DFT results

r²SCAN with semicore states gives an O atom (bonded to 1 In, 1 Ga and 2 Zn at 1.90 to 2.26 Å) in a-In–Ga–Zn–O with cation ratio In:Ga:Zn = 2:2:1 (defect-free, quenched sample 1) (remark: such values missed their lab check; a learned potential made the glass; the sign means little, as η is near 1) a nuclear quadrupole coupling constant C_Q of ¹⁷O of -2.28 MHz.
HSE06 on r²SCAN geometries gives an O atom (bonded to 1 Ga and 3 Zn; 3.40 Å from the defect) at interstitial H (charge +1; as a hydroxyl; nearest metals Zn at 2.3 Å, Zn at 2.4 Å, Zn at 2.5 Å, Zn at 2.7 Å and Zn at 3.0 Å) in Ga-Zn-O in the amorphous phase (Ga:Zn at. ratio 1:5) (remark: such values missed their lab check; a learned potential made the glass) a nuclear quadrupole coupling constant C_Q of ¹⁷O of -4.04 MHz.
r2SCAN meta-GGA predicts that an O atom (bonded to 3 Ga; 2.50 Å from the defect) at an O vacancy (charge +2; the missing O was bonded to 1 In and 2 Ga; nearest metals Ga at 2.2 Å, In at 2.3 Å, Ga at 2.4 Å, Ga at 3.4 Å and Zn at 3.5 Å) in a-In–Ga–Zn–O with cation ratio In:Ga:Zn = 2:3:1 (remark: such values missed their lab check; a learned potential made the glass) has a nuclear quadrupole coupling constant C_Q of ¹⁷O of 6.04 MHz and a η_Q of 0.71.
LAK on r²SCAN geometries predicts that an O atom (neighbours In at 2.08 Å (which has 4 O), In at 2.20 Å (5 O), In at 2.22 Å (5 O), In at 2.23 Å (5 O); 2.3 Å from the defect) at an O vacancy (charge 0; the missing O was bonded to 3 In; nearest metals In at 1.7 Å, In at 1.9 Å, In at 2.3 Å, In at 3.1 Å and Ga at 3.3 Å) in a-In–Ga–Zn–O with cation ratio In:Ga:Zn = 2:1:1 (remark: such values missed their lab check; a learned potential made the glass) has a nuclear quadrupole coupling constant C_Q of ¹⁷O of -2.12 MHz and a η_Q of 0.15.